First-principles data

## (010) SnGeN₂ surface [#46], t_film = 7.8 Å
HSE06 results
electron affinity: 3.10 eV

## Nb2W3Mo2 [C2/m], (100) surface, 4.9 Å film
GGA-PBE results
density of states within about 0.2 eV of the Fermi level: 1.361 states/eV per atom